With DD-RSH-CAM with spin-orbit coupling, we obtain for Zn4TeSe3 [Pmm2] a calculated difference between the lowest direct and fundamental band gaps (E_dir − Eg) in DD-RSH-CAM of 0.00 eV.
Calculations on Sb3 Se6 Y1 [P21/m] with DD-RSH-CAM with spin-orbit coupling yield a calculated difference between the lowest direct and fundamental band gaps (E_dir − Eg) in DD-RSH-CAM of 0.06 eV.
Calculations on thortveitite-type In2Si2O7 with DD-RSH-CAM with spin-orbit coupling yield a calculated difference between the lowest direct and fundamental band gaps (E_dir − Eg) in DD-RSH-CAM of 0.19 eV.
With DD-RSH-CAM with spin-orbit coupling, we obtain for Mg4 Se5 Zn1 [R3m] a calculated difference between the lowest direct and fundamental band gaps (E_dir − Eg) in DD-RSH-CAM of 0.00 eV.
Calculations on Bi1 S2 [C2/m] with DD-RSH-CAM with spin-orbit coupling yield a calculated difference between the lowest direct and fundamental band gaps (E_dir − Eg) in DD-RSH-CAM of 0.00 eV.
With DD-RSH-CAM with spin-orbit coupling, we obtain for Hg1 Te3 Zn2 [Cc] a calculated difference between the lowest direct and fundamental band gaps (E_dir − Eg) in DD-RSH-CAM of 0.00 eV.
With DD-RSH-CAM with spin-orbit coupling, we obtain for Zn2V2O7 [P-1] a calculated difference between the lowest direct and fundamental band gaps (E_dir − Eg) in DD-RSH-CAM of 0.12 eV.
Calculations on Ag1 In1 Te4 Zn2 [I-42m] with DD-RSH-CAM with spin-orbit coupling yield a calculated difference between the lowest direct and fundamental band gaps (E_dir − Eg) in DD-RSH-CAM of 0.00 eV.